AgCrSe₂ in R3̄m, No. 166 | LDA (remark: doubtful: it includes the strain energy of another functional's geometry) | energy of formation -0.11 eV per atom